First-principles data

[PBE] PdPtSi (space group P6̄2m, No. 189) (remark: doubtful): density of states N(E) averaged over approximately E_F ± 0.4 eV = 0.189 states/eV per atom
[r2SCAN] Pt₄SiGe₃ (space group Pm, No. 6), Ag on the Pt site (Ag_Pt) (site 3 of 4), doped with 25% silver: density of states N(E) averaged over approximately E_F ± 0.4 eV = 0.308 states/eV per atom
[PBEsol] Zr₂VN₃ (space group P3̄m1, No. 164), Ti on the Zr site (Ti_Zr) (site 1 of 2), doped with 25% titanium: density of states N(E) averaged over approximately E_F ± 0.4 eV = 0.570 states/eV per atom, total magnetic moment per cell = 0.000 Bohr magnetons, largest single-site spin moment (m_max) = 0.000 Bohr magnetons
[PBE] SnSi₃C₂Ge₂ (space group Pm, No. 6): density of states N(E) averaged over approximately E_F ± 0.4 eV = 0.201 states/eV per atom
[r2SCAN] CoAuCuIn (space group F4̄3m, No. 216): density of states N(E) averaged over approximately E_F ± 0.4 eV = 0.442 states/eV per atom
[PBEsol] K2NaCoF6 (space group F-43m) (remark: doubtful): density of states N(E) averaged over approximately E_F ± 0.4 eV = 0.441 states/eV per atom, electron spin polarization in an energy window around E_F = -77.87 %
[LDA] Fe3Si (space group Fm-3m), Ge substituting for Si, 1 in 8: density of states N(E) averaged over approximately E_F ± 0.4 eV = 0.985 states/eV per atom, total magnetic moment per cell = 31.77 Bohr magnetons, largest single-site spin moment (m_max) = 2.311 Bohr magnetons
[r2SCAN] bcc Fe (space group Im-3m), Zn substituting for Fe, 12.5% Zn: density of states N(E) averaged over approximately E_F ± 0.4 eV = 0.600 states/eV per atom, electron spin polarization in an energy window around E_F = -47.61 %, total magnetic moment per cell = 17.89 Bohr magnetons, largest single-site spin moment (m_max) = 2.658 Bohr magnetons
[r2SCAN] CuGaS2 (space group R-3m), neutral Ga vacancy, 28-atom cell: density of states N(E) averaged over approximately E_F ± 0.4 eV = 0.430 states/eV per atom
[LDA] Si4GeSn3 (space group P2): density of states N(E) averaged over approximately E_F ± 0.4 eV = 0.076 states/eV per atom
[r2SCAN] TiCrN₂ (space group P4/mmm, No. 123): density of states N(E) averaged over approximately E_F ± 0.4 eV = 0.315 states/eV per atom, electron spin polarization in an energy window around E_F = -17.18 %, largest single-site spin moment (m_max) = 2.674 Bohr magnetons
[optB88-vdW] TiNb₂TaSi₄ (space group Pmm2, No. 25): density of states N(E) averaged over approximately E_F ± 0.4 eV = 0.509 states/eV per atom
[LDA] CdGePAs (space group R3m, No. 160), Si on the As site (Si_As), 1 out of 7: density of states N(E) averaged over approximately E_F ± 0.4 eV = 0.360 states/eV per atom
[PBE] Ti₃VSi₂Ge₂ (space group Pmmm, No. 47), ε_biaxial = -1.6%, strain plane (001) in the ordered-cell basis: density of states N(E) averaged over approximately E_F ± 0.4 eV = 0.684 states/eV per atom
[PBEsol] NdS (space group Fm-3m), neutral Nd vacancy, 32-atom cell: density of states N(E) averaged over approximately E_F ± 0.4 eV = 2.990 states/eV per atom, electron spin polarization in an energy window around E_F = 91.12 %, total magnetic moment per cell = 53.56 Bohr magnetons, largest single-site spin moment (m_max) = 3.299 Bohr magnetons
[PBE+D3(BJ)] rock-salt AgF (remark: doubtful): density of states N(E) averaged over approximately E_F ± 0.4 eV = 0.161 states/eV per atom
[revTPSS] WMoCSi (space group P3m1, No. 156), neutral missing W atom (v_W), cell size N_atoms = 36: density of states N(E) averaged over approximately E_F ± 0.4 eV = 0.551 states/eV per atom
[PBEsol] FeRuZnGe (space group I4/mmm, No. 139): density of states N(E) averaged over approximately E_F ± 0.4 eV = 0.883 states/eV per atom, electron spin polarization in an energy window around E_F = -58.48 %, largest single-site spin moment (m_max) = 1.581 Bohr magnetons
[PBEsol] Hf₂CN (space group P4/mmm, No. 123), neutral missing N atom (v_N), cell size N_atoms = 32: density of states N(E) averaged over approximately E_F ± 0.4 eV = 0.225 states/eV per atom
[MS2] Ti2GaAs3 (space group P-6m2): density of states N(E) averaged over approximately E_F ± 0.4 eV = 0.565 states/eV per atom
[PBE] LuNi₂B₂C (space group Fmmm, No. 69): density of states N(E) averaged over approximately E_F ± 0.4 eV = 0.385 states/eV per atom
[PBEsol] Hf6C5 (space group C2/m), neutral H interstitial, 33-atom cell: density of states N(E) averaged over approximately E_F ± 0.4 eV = 0.236 states/eV per atom
[revTPSS] HfNbCN (space group P3m1), S substituting for N, 1 in 9: density of states N(E) averaged over approximately E_F ± 0.4 eV = 0.233 states/eV per atom
[PBEsol] Cu₂As (space group P4/nmm, No. 129), neutral missing As atom (v_As), cell size N_atoms = 24: density of states N(E) averaged over approximately E_F ± 0.4 eV = 0.321 states/eV per atom